With rSCAN, we obtain for Hf3Sn (space group Pm-3n) a density of states N(E) averaged over approximately E_F ± 0.2 eV of 1.169 states/eV per atom.
Calculations on cinnabar-type mercury selenide (at 2 GPa) with LDA yield a calculated lowest direct band-gap energy E_dir of 0.604 eV. As measured, HgSe (F-43m) at ambient pressure has a band gap of 0.0 eV (zero-gap material).
With WC, we obtain for Ba2SrAlO (space group P4/mmm) a density of states N(E) averaged over approximately E_F ± 0.2 eV of 0.750 states/eV per atom.
With PBEsol, we obtain for Zr3TiC2Sn2 (space group P3m1) (uniaxial [11-20] strain of +2.4%) a density of states N(E) averaged over approximately E_F ± 0.2 eV of 0.432 states/eV per atom, a strain-induced change in total energy of 5.359 meV/atom and a σ (uniaxial, tension positive) of 4.337 GPa.
Calculations on BeHg3S2Te2 (space group R3m) (with the lattice vectors of BeCd3S2Te2) with PBEsol yield a stiffness matrix element C44 of 10.55 GPa, a Poisson's ratio (Voigt–Reuss–Hill average) of 0.379, a v_L (polycrystal) of 3.210 km s⁻¹, a transverse elastic wave velocity in the polycrystal of 1.415 km s⁻¹ and a Debye temperature from elastic wave velocities of 160.2 K.
Calculations on VPt3 (space group Pm-3m) with HSE06 yield a density of states N(E) averaged over approximately E_F ± 0.2 eV of 0.456 states/eV per atom, a spin polarization near the Fermi level of 51.26 %, a polycrystalline shear modulus in the Voigt-Reuss-Hill approximation of 106.7 GPa, a VRH Young's modulus of 278.7 GPa, a stiffness matrix element C11 of 339.4 GPa and a stiffness matrix element C12 of 189.6 GPa.
Calculations on Mo5Cu (space group C2/m) with PBEsol yield a lowest Γ-point phonon frequency excluding acoustic modes (imaginary reported as negative) of -69.47 cm^-1.
Calculations on HfClI3 (space group P63mc) with HSE06+D3 yield a calculated energy band gap of 4.13 eV.
Calculations on C4H8N3O4As (space group P1) with HSE06+D3 yield a D_calc of 2.006 g/cm³, an average nearest-neighbor distance of 1.174 Å, a lattice constant a of 4.585 Å, a unit-cell edge length c of 6.739 Å and a ⟨d⟩ from the As site to its 4 NNs of 1.643 Å.
Calculations on hexagonal tungsten carbide (uniaxial [11-20] strain of -1.5%) with PBEsol yield a density of states N(E) averaged over approximately E_F ± 0.2 eV of 0.143 states/eV per atom, a strain-induced change in total energy of 4.655 meV/atom and a σ (uniaxial, tension positive) of -9.931 GPa.
With optPBE-vdW, we obtain for Ga4Al4Sb5As3 (space group P3m1) (biaxially strained by -0.75% in the (11-20) plane) an atomic volume of 27.6 Å³ per atom.
Calculations on GaAsS4 (space group I-4) with PET-OMat-S (machine-learned potential) yield an atomic volume of 25.7 Å³ per atom.
Calculations on Pd4CuAgSn2 (space group P4/nmm) with PBEsol (remark: doubtful: two programs disagree under PBEsol) yield a reflectivity at 589 nm of 54.28 % and an index of refraction at 589 nm of 1.363.
With HSE06, we obtain for akimotoite (magnesium metasilicate) (biaxially strained by +3% in the (11-20) plane) a calculated lowest direct band-gap energy E_dir of 7.590 eV, a median of the optical transition energies of 15.11 eV, a strain-induced change in total energy of 19.20 meV/atom and a ⟨σ_∥⟩ (tension positive) of 11.50 GPa. As measured, unstrained MgSiO3 (enstatite, Pbca) has a band gap of 8.8 eV (300 K, normal-incidence specular reflectance).
With MACE-MPA-0 (machine-learned potential), we obtain for NaLi2YP2 (space group P-3m1) (with the lattice vectors of NaLi2AcP2) a stiffness matrix element C44 of 29.44 GPa, a Poisson's ratio (Voigt–Reuss–Hill average) of 0.062, a v_L (polycrystal) of 4.697 km s⁻¹, a transverse elastic wave velocity in the polycrystal of 3.209 km s⁻¹ and a Debye temperature from elastic wave velocities of 380.1 K.
With HSE06, we obtain for AgAlSiSe4 (space group I-4) a formation energy from the elements of -0.65 eV/atom.